Simulation summary

Task: estimate the GGA-PBEsol result for a (11-20)-oriented GaAlPSb surface (R3m) (film thickness 8.2 Å).
Answer: IP 5.0 eV

Task: estimate the LDA result for a (010)-oriented Cd<sub>3</sub>ZnS<sub>2</sub>Se<sub>2</sub> surface (Cm) (film thickness 8.4 Å).
Answer: IP 6.0 eV

Q: What does r²SCAN give for sulfur replacing nitrogen (site 2 of 3) in zirconium titanium nitride (Zr<sub>4</sub>TiN<sub>5</sub>) (R-3m) (dopant: S, 20%)?
A: The unit-cell parameter a is 3.235 angstrom, the cell length c is 41.97 angstrom, the ⟨d<sub>NN</sub>⟩ (dopant site, 6-fold coordination) is 2.658 angstrom and the volume change per atom is 9.486 %.

Task: estimate the GGA-PBEsol result for antimony replacing aluminum in antiperovskite La<sub>3</sub>AlC (1 of 8 replaced).
Answer: substitution energy E<sub>sub</sub> -2.3 eV

Q: What does r²SCAN give for a (101)-oriented intermetallic RhPb<sub>2</sub> surface (I4/mcm) (film thickness 6.6 Å)?
A: The mean nearest-neighbor separation is 2.756 angstrom, the z<sub>max</sub> − z<sub>min</sub> of the slab's atomic positions is 5.031 angstrom and the shortest interatomic distance is 2.685 angstrom.

Task: estimate the GGA-PBE result for Ca<sub>4</sub>Zr<sub>4</sub>S<sub>7</sub>O<sub>5</sub> (P1) (remark: doubtful).
Answer: hole effective mass m<sub>h</sub>* harmonically averaged over directions 2.352 m₀

Q: What does GGA-PBEsol give for a (110)-oriented intermetallic AuSn<sub>3</sub> surface (P4/mmm) (film thickness 4.2 Å)?
A: The mean nearest-neighbor separation is 2.795 angstrom, the z<sub>max</sub> − z<sub>min</sub> of the slab's atomic positions is 2.055 angstrom and the shortest interatomic distance is 2.740 angstrom.

Q: What does LDA give for lacunar spinel Mo<sub>4</sub>GaSe<sub>8</sub>?
A: The maximum local spin moment is 0.000 μB.

Task: estimate the PET-OMat-S (machine-learned potential) result for the (010) facet of titanium niobium germanide (TiNbGe<sub>4</sub>) (Amm2) (film thickness 3.7 Å).
Answer: surface energy σ 1.4 J/m2

Q: What does GGA-PBEsol give for a (11-20)-oriented Ge<sub>2</sub>SiC surface (P3m1) (film thickness 3.5 Å)?
A: The mean nearest-neighbor separation is 1.950 angstrom, the z<sub>max</sub> − z<sub>min</sub> of the slab's atomic positions is 2.888 angstrom and the shortest interatomic distance is 1.788 angstrom.

Task: estimate the RPBE result for a neutral Al vacancy in Ga2AlPAs2 (I-4m2) (under +2% of biaxial strain in the (001) plane (on the ordered crystal's own axes), 30-atom cell, from the pure elements) (remark: doubtful: it includes the strain energy of another functional's geometry).
Answer: formation energy 3.8 eV

Q: What does LDA give for L10 PdPt?
A: The DOS within ~0.2 eV of E<sub>F</sub> is 1.809 states/eV per atom and the average electron speed at the Fermi level is 3.389 10⁵ m/s.

Q: What does WC give for the (010) facet of tantalum niobium phosphide (TaNbP<sub>2</sub>) (Pc) (film thickness 4.7 Å)?
A: The electron work function is 4.6 eV.

Q: What does PBE+D3(BJ) give for TaNbS<sub>2</sub>Se<sub>2</sub> (P3m1)?
A: The unit-cell parameter a is 3.361 angstrom and the cell length c is 12.34 angstrom.

Q: What does AM05 give for Te substituting for Br in a sheet of AuBr (12.5% Te) (remark: doubtful)?
A: The electron work function is 5.2 eV.

Q: What does GGA-PBE give for cadmium replacing aluminum in indium aluminum antimonide (In<sub>2</sub>AlSb<sub>3</sub>) (P3m1) (1 of 4 replaced)?
A: The substitution energy E<sub>sub</sub> is 0.4 eV.